rhombohedral BaBiO3 (space group R-3), -0.8% uniaxial strain along [0001] / optB88-vdW / computed energy band gap 0.15 eV
AuK5O2Se (space group P4/mmm, No. 123) / DFT-r2SCAN (remark: without LO-TO splitting) / highest Γ-point phonon frequency 606 cm-1
zirconium trisulfide (space group P21/m, No. 11), (001)-plane biaxial strain: -3.6% / PET-OMat-S+D3(BJ) (machine-learned potential) / V/N 19.2 Å3/atom
Mg2N3P (space group Cmc21, No. 36), +0.5% uniaxial deformation along [001] / DFT-PBEsol / strain energy E_s 0.118 meV atom⁻¹ / longitudinal stress in uniaxial tension (+) or compression (−) 0.702 GPa
BGa2InPSb3 (space group Cm, No. 8) / DFT-r2SCAN / V/N 25.3 Å3/atom
BTe (space group P-3m1, No. 164) / MACE-MPA-0+D3(BJ) (machine-learned potential) (remark: doubtful: it relaxed to a cell whose proportions differ from the given one's by over 8%) / V/N 19.1 Å3/atom
BiNaSe2 (space group R3m, No. 160) / rSCAN / E_f -0.81 eV/atom
AgGaZr4 (space group I422, No. 97) / mBEEF / N(E) within ~0.2 eV of E_F 1.110 states/eV per atom
V4WZr (space group F-43m, No. 216) / DFT-PBEsol / N(E) within ~0.2 eV of E_F 1.445 states/eV per atom / VRH shear modulus G 29.15 GPa / E_Hill 83.36 GPa / C11 230.4 GPa / C12 182.4 GPa / C44 33.19 GPa
Au4In2La5Y (space group I4mm, No. 107) / PET-OMat-S (machine-learned potential) (remark: without LO-TO splitting) / highest Γ-point phonon frequency 140 cm-1
As3Ga7P4 (space group R3m, No. 160), lattice fixed to that of Al7P4As3 / DFT-r2SCAN (remark: without LO-TO splitting) / highest Γ-point phonon frequency 378 cm-1
cesium hexabromotungstate(V) (space group R-3m, No. 166), (0001)-plane biaxial strain: +3% / DFT-HSE06 (remark: doubtful: the average over energy may be far from the value at the Fermi level itself, and can even change the other way) / N(E) within ~0.2 eV of E_F 0.657 states/eV per atom
S5SeSn3 (space group R3, No. 146), -2.25% uniaxial deformation along [11-20] / QSGW / computed E_g^dir 2.571 eV
GeNi10Sn (space group C2/m, No. 12) / DFT-HSE06 (remark: doubtful: it relaxed to a cell whose proportions differ from the given one's by over 8%) / N(E) within ~0.4 eV of E_F 0.305 states/eV per atom / spin polarization ratio near the Fermi energy -10.47 % / largest on-site spin moment 0.856 μB / alloy formation enthalpy from the Cmmm parent compounds Ni5Sn and Ni5Ge -107.3 meV atom⁻¹
Ba2Cu3S5 (space group Cmmm, No. 65) / DFT-PBEsol / N(E) within ~0.2 eV of E_F 0.331 states/eV per atom
CdSSe5Zn5 (space group Cm, No. 8), applied [001]–[010] shear of +1.2% / DFT-PBEsol / strain energy E_s 0.234 meV atom⁻¹ / τ_shear 0.276 GPa